DFT results

At the r²SCAN+rVV10 with HSE06 band edges level, substitutional molybdenum on the lead site (Mo_{Pb}) in clausthalite (lead selenide) (remark: a charge may not be stable; a further charge may be stable; this method missed its lab check) shows a highest thermodynamically stable charge state of 2 e.